First-principles data

Pt6Cu5Sb(001) surface in Immm, 5.9 Å film / GGA-PBEsol / DOS near EF (about ±0.2 eV) 0.708 states/eV per atom
InAlTe2 in R3m / r²SCAN / DOS near EF (about ±0.2 eV) 0.182 states/eV per atom / Fermi velocity averaged over the Fermi surface 5.694 10⁵ m/s
LaIrSn3, film with its surfaces parallel to the (100) planes, about 10 Å thick (on the ordered crystal's own axes), with Ge for the outermost Sn / r²SCAN / DOS near EF (about ±0.2 eV) 0.498 states/eV per atom
ScRhPtZn in F-43m, (110) surface, 8.8 Å film / LDA / DOS near EF (about ±0.2 eV) 0.443 states/eV per atom
Sr2CoPtO6, film with its surfaces parallel to the (100) planes, about 8 Å thick / GGA-PBEsol / DOS near EF (about ±0.2 eV) 0.590 states/eV per atom / spin polarization P close to the Fermi level -36.53 % / largest on-site spin moment 1.948 μB
Hf3ZrBi2As2(11-20) surface in P3m1, 3.9 Å film / WC / DOS near EF (about ±0.2 eV) 0.634 states/eV per atom
HfTiMoPd in P4mm, (110) surface, 9.1 Å film / r2SCAN+rVV10 / DOS near EF (about ±0.2 eV) 0.942 states/eV per atom
CoNiAs(010) surface in Pnma, 5.2 Å film / r2SCAN+rVV10 / DOS near EF (about ±0.2 eV) 0.688 states/eV per atom
MoReSe4 in Cm, sheet, 2 layers / rev-vdW-DF2 (remark: doubtful: the average over energy may be far from the value at the Fermi level itself, and can even change the other way) / DOS near EF (about ±0.2 eV) 0.448 states/eV per atom
SrHfPd2(110) surface in P4/mmm, 9.6 Å film / TM / DOS near EF (about ±0.2 eV) 0.703 states/eV per atom
ZrCoGe(100) surface in P4/nmm, 13.3 Å film / vdW-DF2 / DOS near EF (about ±0.2 eV) 0.826 states/eV per atom
Sc2Te(100) surface in C2/m, 15.0 Å film / GGA-PBEsol / DOS near EF (about ±0.2 eV) 1.115 states/eV per atom
Nb3B4(100) surface in Immm, 4.7 Å film / r²SCAN / DOS near EF (about ±0.2 eV) 0.416 states/eV per atom
Co(10-11) surface in P6/mmm, 9.8 Å film / PBEsol+SOC / DOS near EF (about ±0.2 eV) 1.062 states/eV per atom / largest on-site spin moment 1.849 μB / maximum absolute site-resolved orbital moment m_orb 0.105 μB
Fe2Al in I4/mmm / HSE / DOS near EF (about ±0.2 eV) 0.241 states/eV per atom / spin polarization P close to the Fermi level -8.10 % / largest on-site spin moment 2.917 μB
ZrTaCoSi2(100) surface in I-4m2, 5.7 Å film / r²SCAN / DOS near EF (about ±0.2 eV) 0.476 states/eV per atom / spin polarization P close to the Fermi level -30.89 % / largest on-site spin moment 1.401 μB
ordered Ba0.75Ca0.25(110) surface in P4/mmm, 6.8 Å film / TM / DOS near EF (about ±0.2 eV) 1.621 states/eV per atom
Ru2CuAl3 in Pmma, (100) surface, 10.4 Å film / LDA / DOS near EF (about ±0.2 eV) 0.668 states/eV per atom
ScAl2Si2(0001) surface in P-3m1, 6.2 Å film / r²SCAN / DOS near EF (about ±0.2 eV) 0.476 states/eV per atom
MgSc2Ni(110) surface in P4/mmm, 6.8 Å film / r²SCAN / DOS near EF (about ±0.2 eV) 0.855 states/eV per atom
Sr3Cu2Ga7 in C2/m, (100) surface, 4.6 Å film / optB88-vdW (remark: doubtful) / DOS near EF (about ±0.2 eV) 0.541 states/eV per atom
Y2IrSi(010) surface in Amm2, 10.3 Å film / HSE / DOS near EF (about ±0.2 eV) 0.551 states/eV per atom
monoclinic Pt3Si(010) surface, 7.8 Å film / r²SCAN / DOS near EF (about ±0.2 eV) 0.527 states/eV per atom
Mg2Zn3Al2, film with its surfaces parallel to the (010) planes, about 10 Å thick (on the ordered crystal's own axes) / BEEF-vdW / DOS near EF (about ±0.2 eV) 0.424 states/eV per atom
V10Mo(100) surface in C2/m, 15.9 Å film / HSE / DOS near EF (about ±0.2 eV) 0.902 states/eV per atom
Ni2Zn2Ge in P-3m1 / r²SCAN / DOS near EF (about ±0.2 eV) 0.416 states/eV per atom
BaSr2Cu in R-3m, (11-20) surface, 4.3 Å film / r2SCAN+SOC / DOS near EF (about ±0.2 eV) 1.428 states/eV per atom
TaW2Mo in Immm / r2SCAN+SOC / DOS near EF (about ±0.2 eV) 0.373 states/eV per atom / Fermi velocity averaged over the Fermi surface 7.393 10⁵ m/s
Au2In3(0001) surface in P63/mmc, 19.9 Å film / mBEEF (remark: doubtful) / DOS near EF (about ±0.2 eV) 0.393 states/eV per atom
ordered Hf0.5Zr0.5Ge(010) surface in Pmc21, 5.3 Å film / HSE / DOS near EF (about ±0.2 eV) 0.842 states/eV per atom
MgYNiCu(110) surface in F-43m, 9.2 Å film / r²SCAN (remark: doubtful: the k-mesh, or the interpolation on it, may be too coarse) / DOS near EF (about ±0.2 eV) 0.700 states/eV per atom
GaAl2PAs2(001) surface in Immm, 5.7 Å film / HSE / DOS near EF (about ±0.2 eV) 0.311 states/eV per atom